Task: estimate the r2SCAN+rVV10 result for Y2NbS5 in P-3.
Answer: formation energy -1.9 eV per atom

Task: estimate the DFT (r2SCAN) result for SrCr2O4 in Pmmn.
Answer: formation energy -2.7 eV per atom

Q: What does DFT (r2SCAN) give for Mn3AlAs3 in No. 8?
A: The formation energy is -0.4 eV per atom.

Q: What does DFT (r2SCAN) give for CaGe2As2 in No. 2?
A: The formation energy is -0.3 eV per atom.

Task: estimate the DFT (r2SCAN) result for AuSn5Ge in No. 156.
Answer: formation energy 0.0 eV per atom

Task: estimate the HSE06+D3 result for NdTiTe3 in No. 12.
Answer: formation energy -1.3 eV per atom

Task: estimate the DFT (r2SCAN) result for Rh3F4 in No. 2.
Answer: formation energy -1.3 eV per atom

Q: What does r2SCAN+U give for Cu3Cd2O5 in Cmmm?
A: The formation energy is -0.9 eV per atom.